| Crystal | System | Functional | Remark | Activation barrier (from the adsorbed state) [eV] | Transition-state energy (relative to the separated reactants) [eV] | Reverse barrier (from the adsorbed products) [eV] | Overall barrier (largest rise from any state to a later one, desorption included) [eV] |
|---|---|---|---|---|---|---|---|
| F-covered amorphous SiO2 (4.1 F atoms/nm²) | ligand transfer F* + GeCl4 → Cl* + GeFCl3, which hands Cl to a top Si atom (originally bonded to 3 O and 1 F), surface unit cell of 1.45 nm² | HSE06-D3(BJ)//r²SCAN+rVV10 | r2SCAN+rVV10 missed its lab check on barriers; one patch of a glass that a learned potential made; the surface is metastable, as it has a lower form | 2.18 | 1.51 | 1.02 | 2.18 |
| hydrogen-terminated germanium (110) with one Ge-H bond per top-layer atom | etch step (*Ge)(*GeH)2Ge• + COF2(g) → (*Ge)(*GeH)2GeF + COF(g) (the dangling bond taking F from COF2), 1.36 nm² supercell | rev-vdW-DF2//r²SCAN+rVV10 | r2SCAN+rVV10 missed its lab check on barriers; semilocal DFT tends to lower or remove radicals' barriers | 1.08 | 0.91 | 0.64 | 1.08 |